* genthelvite (Zn₄Be₃Si₃O₁₂S), at 600 K: r2SCAN median free path of the heat carriers 110 nm, thermal-conductivity-weighted median phonon group velocity 3.5 km/s, median lifetime of heat-carrying phonons 22 ps